compound	case	theory	remark	thermal conductivity (lattice part, 200 K) [W m-1 K-1]	thermal conductivity (lattice part, 400 K) [W m-1 K-1]	thermal conductivity (lattice part, 600 K) [W m-1 K-1]
ZnTe (zinc telluride)	substitutional Si on the Zn site (SiZn), neutral, off-site Si, vacancy–interstitial-like, defect concentration 1×10²⁰ cm⁻³	r2SCAN + T-matrix and Boltzmann transport	this method missed its lab check	13.6	8.05	5.60